DFT results

According to r2SCAN, Sc2IrPt3Si4 (P-4m2) has a Fermi-level density of states of 0.38 per eV per atom. At the r2SCAN+U level, rhombohedral AgMn3C4O12 (R32) shows a Fermi-level density of states of 0.27 per eV per atom. According to r2SCAN, orthorhombic Zn3AuLa (Cmcm) has a Fermi-level density of states of 0.79 per eV per atom. According to r2SCAN+rVV10, rhombohedral Mn4CsS8 (R-3m) has a Fermi-level density of states of 0.29 per eV per atom. According to r2SCAN, orthorhombic In5Ag6La3 (Immm) has a Fermi-level density of states of 0.65 per eV per atom. At the r2SCAN level, orthorhombic IrNi2Nb (Pmmn) shows a Fermi-level density of states of 0.40 per eV per atom. At the r2SCAN level, tetragonal Al5AuCo4 (P4/mmm) shows a Fermi-level density of states of 0.24 per eV per atom. According to r2SCAN, rhombohedral Zn6Au8Ag (R-3) has a Fermi-level density of states of 0.27 per eV per atom.